compound; case; theory; remark; W 4f7/2 binding energy relative to the Fermi level, calibrated to one measured line [eV]; W 4f core-level shift (CLS) with respect to the mean line inside the electrode [eV]; initial-state W 4f binding-energy shift with respect to the average line position in the electrode interior [eV]; final-state contribution to the W 4f core-level shift relative to the mean line inside the electrode [eV]
W(110)/m-HfO₂(010)/W(110) stack with 5.6 extra O atoms per nm²; "W atom (bonded to 2 O at 2.13 to 2.19 Å and 10 W at 2.64 to 3.25 Å; in the electrode's outer plane) in a stack"; PBEsol ΔSCF on r²SCAN geometries; "atoms' shifts narrowly missed their lab check; one small model of the interface"; 31.29; 0.15; 0.31; -0.16